{"formula": "H-capped Ge(111) (H:Ge = 1:1 in the top layer) carrying 0.8 adsorbed O per nm²", "case": "reaction O(g) → O(surface), periodic surface cell, 1.25 nm² in area", "xc": "rev-vdW-DF2//r2SCAN+rVV10", "remark": "r2SCAN+rVV10 missed its lab check on metals", "mean reaction energy (from zero up to this coverage) [eV]": -5.57}
{"formula": "OH-covered m-ZrO2(001) with 7.5 nm⁻² bridge-bonded OH, after one-for-one F-for-OH exchange of 0.9 OH nm⁻²", "case": "reaction OH(surface) + HF(g) → F(surface) + H2O(g), periodic surface cell, 1.07 nm² in area", "xc": "RPBE//r2SCAN+rVV10", "remark": "not checked against measurements", "mean reaction energy (from zero up to this coverage) [eV]": -0.59}
{"formula": "initially bare tetragonal SrTiO3(001), TiO2-ended, after replacing 0.8 O per nm² by 2 Br each", "case": "reaction O(surface) + Br2(g) → 2 Br(surface) + 1/2 O2(g), 1.21 nm² cell", "xc": "rev-vdW-DF2//r2SCAN+rVV10", "remark": "not checked against measurements", "mean reaction energy (from zero up to this coverage) [eV]": -0.44}
{"formula": "initially bare W(110), after adsorbing 1.2 I per nm²", "case": "reaction I(g) → I(surface), 0.85 nm² cell", "xc": "rev-vdW-DF2//r2SCAN+rVV10", "remark": "r2SCAN+rVV10 missed its lab check", "mean reaction energy (from zero up to this coverage) [eV]": -3.60}
{"formula": "β-Si3N4(10-10) with 4.5 NH2 and 4.5 NH per nm², in which Cl has replaced 4.5 NH2 per nm²", "case": "reaction NH2(surface) + HCl(g) → Cl(surface) + NH3(g), periodic surface cell, 1.32 nm² in area", "xc": "HSE06//r2SCAN+rVV10", "remark": "not checked against measurements", "mean reaction energy (from zero up to this coverage) [eV]": -0.18, "mean reaction energy (from 3.0 per nm² up to this coverage) [eV]": -0.09}
{"formula": "H-covered Au(100) at a coverage of 0.7 H atoms/nm², starting from the clean surface", "case": "reaction 1/2 H2(g) → H(surface), periodic surface cell, 1.34 nm² in area", "xc": "r2SCAN+rVV10", "remark": "this method missed its lab check", "mean reaction energy (from zero up to this coverage) [eV]": 0.02}
{"formula": "N-adsorbed InP(110) (θ = 4.1 N/nm², initially adsorbate-free surface)", "case": "reaction N(g) → N(surface), periodic surface cell, 1.47 nm² in area", "xc": "r2SCAN+rVV10", "remark": "this method missed its lab check on metals; a rebuilt layer, which a real surface needn't reach", "mean reaction energy (from zero up to this coverage) [eV]": -4.74}
{"formula": "F-covered Ir(100) at a coverage of 10.2 F atoms/nm², starting from the clean surface", "case": "reaction HF(g) → F(surface) + 1/2 H2(g), periodic surface cell, 1.18 nm² in area", "xc": "RPBE//r2SCAN+rVV10", "remark": "r2SCAN+rVV10 missed its lab check", "mean reaction energy (from zero up to this coverage) [eV]": 0.52}
{"formula": "F-covered Rh(111) at a coverage of 16.1 F atoms/nm², starting from the clean surface", "case": "reaction F(g) → F(surface), periodic surface cell, 0.75 nm² in area", "xc": "r2SCAN+rVV10", "remark": "this method missed its lab check; a rebuilt layer, which a real surface needn't reach; r2SCAN+rVV10's magnetism here may be an artefact", "mean reaction energy (from zero up to this coverage) [eV]": -3.32}
{"formula": "1.6 H atoms nm⁻² on initially bare Si0.5Ge0.5(100) with p(2×2) buckled dimers", "case": "reaction 1/2 H2(g) → H(surface), periodic surface cell, 1.23 nm² in area", "xc": "RPBE//r2SCAN+rVV10", "remark": "r2SCAN+rVV10 missed its lab check on metals; one random arrangement of the alloy", "mean reaction energy (from zero up to this coverage) [eV]": -0.54}
{"formula": "S-adsorbed ZrN(100) (θ = 7.2 S/nm², initially adsorbate-free surface)", "case": "reaction S(g) → S(surface), periodic surface cell, 0.84 nm² in area", "xc": "rev-vdW-DF2//r2SCAN+rVV10", "remark": "not checked against measurements; a rebuilt layer, which a real surface needn't reach; the slab may be too thin", "mean reaction energy (from zero up to this coverage) [eV]": -4.69}
{"formula": "rearranged form of bare C54-TiSi2(001), after adsorbing 5.1 S per nm²", "case": "reaction 1/2 S2(g) → S(surface), 1.57 nm² cell", "xc": "RPBE//r2SCAN+rVV10", "remark": "not checked against measurements; a rebuilt layer, which a real surface needn't reach", "mean reaction energy (from zero up to this coverage) [eV]": -2.26, "mean reaction energy (from 3.8 per nm² up to this coverage) [eV]": -2.25}
{"formula": "F-covered Nb(110) at a coverage of 26.1 F atoms/nm², starting from the clean surface", "case": "reaction F(g) → F(surface), periodic surface cell, 0.92 nm² in area", "xc": "RPBE//r2SCAN+rVV10", "remark": "r2SCAN+rVV10 missed its lab check; a rebuilt layer, which a real surface needn't reach", "mean reaction energy (from zero up to this coverage) [eV]": -4.83}
{"formula": "initially bare NbN(100) after replacing 5.2 N per nm² with O", "case": "reaction N(surface) + H2O(g) + 1/2 H2(g) → O(surface) + NH3(g), periodic surface cell, 0.78 nm² in area", "xc": "RPBE//r2SCAN+rVV10", "remark": "not checked against measurements; the slab may be too thin", "mean reaction energy (from zero up to this coverage) [eV]": -0.52, "mean reaction energy (from 2.6 per nm² up to this coverage) [eV]": -0.62}
{"formula": "surface obtained from clean α-MoO3(010) by exchanging 3.1 O/nm² for 2 F apiece", "case": "reaction O(surface) + 2 HF(g) → 2 F(surface) + H2O(g), periodic surface cell, 1.29 nm² in area", "xc": "rev-vdW-DF2//r2SCAN+rVV10", "remark": "not checked against measurements; the slab may be too thin", "mean reaction energy (from zero up to this coverage) [eV]": -0.35, "mean reaction energy (from 1.5 per nm² up to this coverage) [eV]": -0.50}
{"formula": "silicon (111) surface, initially bare with a (2×2) adatom and rest-atom structure, with 11.7 × 10¹⁴ Cl atoms/cm² adsorbed", "case": "reaction 1/2 Cl2(g) → Cl(surface), periodic surface cell, 1.53 nm² in area", "xc": "rev-vdW-DF2//r2SCAN+rVV10", "remark": "r2SCAN+rVV10 missed its lab check on metals; a rebuilt layer, which a real surface needn't reach", "mean reaction energy (from zero up to this coverage) [eV]": -2.19, "mean reaction energy (from 10.4 per nm² up to this coverage) [eV]": -1.20}
{"formula": "H-adsorbed GaN(10-10) (θ = 18.3 H/nm², initially adsorbate-free surface)", "case": "reaction 1/2 H2(g) → H(surface), periodic surface cell, 0.99 nm² in area", "xc": "r2SCAN+rVV10", "remark": "not checked against measurements; a rebuilt layer, which a real surface needn't reach", "mean reaction energy (from zero up to this coverage) [eV]": -0.57, "mean reaction energy (from 12.2 per nm² up to this coverage) [eV]": 0.19}
{"formula": "HF/hexagonal La2O3(0001) at 1.7 HF nm⁻², from the clean surface", "case": "reaction HF(g) → HF(surface, split or whole), periodic surface cell, 1.20 nm² in area", "xc": "HSE06//r2SCAN+rVV10", "remark": "not checked against measurements; a rebuilt layer, which a real surface needn't reach", "mean reaction energy (from zero up to this coverage) [eV]": -1.72, "mean reaction energy (from 0.8 per nm² up to this coverage) [eV]": -1.86}
{"formula": "initially bare In0.5Ga0.5As(110), after adsorbing 8.2 Cl per nm²", "case": "reaction Cl(g) → Cl(surface), 1.46 nm² cell", "xc": "r2SCAN+rVV10", "remark": "this method missed its lab check on metals; a rebuilt layer, which a real surface needn't reach; the alloy is an ordered stand-in", "mean reaction energy (from zero up to this coverage) [eV]": -3.14}
{"formula": "rearranged model of OH-containing a-Ta2O5 with HCl adsorbed at an areal density of 4.7 nm⁻²", "case": "reaction HCl(g) → HCl(surface, split or whole), periodic surface cell, 1.27 nm² in area", "xc": "rev-vdW-DF2//r2SCAN+rVV10", "remark": "not checked against measurements; a rebuilt layer, which a real surface needn't reach; one patch of a glass that a learned potential made; the starting surface has a lower form", "mean reaction energy (from zero up to this coverage) [eV]": -0.92, "mean reaction energy (from 3.1 per nm² up to this coverage) [eV]": -0.55}
{"formula": "Cl-covered Pd(111) at a coverage of 7.6 Cl atoms/nm², starting from the clean surface", "case": "reaction Cl(g) → Cl(surface), periodic surface cell, 0.79 nm² in area", "xc": "r2SCAN+rVV10", "remark": "this method missed its lab check; its electronic state is in doubt; r2SCAN+rVV10's magnetism here may be an artefact", "mean reaction energy (from zero up to this coverage) [eV]": -3.01}
{"formula": "initially bare TiN(100), after adsorbing 2.8 S per nm²", "case": "reaction 1/2 S2(g) → S(surface), 0.71 nm² cell", "xc": "RPBE//r2SCAN+rVV10", "remark": "not checked against measurements; a rebuilt layer, which a real surface needn't reach", "mean reaction energy (from zero up to this coverage) [eV]": -1.11, "mean reaction energy (from 1.4 per nm² up to this coverage) [eV]": -0.90}
{"formula": "diamond(111), with one H on each top C atom, after adsorbing 4.6 H per nm²", "case": "reaction 1/2 H2(g) → H(surface), 0.88 nm² cell", "xc": "r2SCAN+rVV10", "remark": "this method missed its lab check on metals; a rebuilt layer, which a real surface needn't reach", "mean reaction energy (from zero up to this coverage) [eV]": 0.79, "mean reaction energy (from 2.3 per nm² up to this coverage) [eV]": 0.48}
{"formula": "hydroxylated MgO(111), with 13.1 bridging OH per nm², after replacing 13.1 OH per nm² by Br", "case": "reaction OH(surface) + 1/2 Br2(g) → Br(surface) + 1/2 O2(g) + 1/2 H2(g), 0.92 nm² cell", "xc": "r2SCAN+rVV10", "remark": "not checked against measurements; a rebuilt layer, which a real surface needn't reach", "mean reaction energy (from zero up to this coverage) [eV]": 2.35}